First-principles data

We ran r2SCAN+D4 on NbTeI [C2/m, monoclinic] and found that its energy of formation is -0.61 eV/atom. We ran r²SCAN on NiAg27Al4 [Pm-3m] and found that its energy of formation is 0.01 eV/atom. When high-temperature YBO3 [C2/c] is calculated with r²SCAN, the energy of formation is -3.35 eV/atom. When Sc4TlPbB6 [P3m1, trigonal] is calculated with r²SCAN, the energy of formation is -0.68 eV/atom. We ran HSE06 on BaTbCuSeS2 [Pnma, orthorhombic] and found that its energy of formation is -1.90 eV/atom. We ran r²SCAN on CeRhAuSi [Cmcm, orthorhombic] and found that its energy of formation is -1.02 eV/atom. We ran r2SCAN+rVV10 on Na4Sn3GeP4 [P3m1, trigonal] and found that its energy of formation is -0.37 eV/atom. When GaAlSi2Se2 [R-3m, rhombohedral] is calculated with r2SCAN+rVV10, the energy of formation is -0.51 eV/atom. We ran PBEsol on IrSi2 [Fm-3m, cubic] and found that its energy of formation is -0.56 eV/atom. When NaC2H [Pbcm, orthorhombic] is calculated with r2SCAN+rVV10, the energy of formation is -0.09 eV/atom. We ran r2SCAN+rVV10 on NiPt17S36 [P2/m, monoclinic] and found that its energy of formation is -0.43 eV/atom. We ran r2SCAN+rVV10 on RaHgTe2 [I4/mcm, tetragonal] and found that its energy of formation is -1.07 eV/atom.